We ran rev-vdW-DF2//r²SCAN+rVV10 on the reaction O-H* + O-SnBr3* → (O)2SnBr2* + HBr (later ligand exchange; following O-H* + SnBr4 → O-SnBr3* + HBr; the grafted Sn is bonded to one O of the surface) on amorphous SiO₂ with a surface OH concentration of 4.1 per nm² (1.45 nm² supercell) (remark: r2SCAN+rVV10 missed its lab check on barriers; one patch of a glass that a learned potential made) and found that its activation barrier is 1.25 eV, its reverse barrier (from the adsorbed products) is 0.34 eV and its overall barrier (largest rise from any state to a later one, desorption included) is 1.25 eV.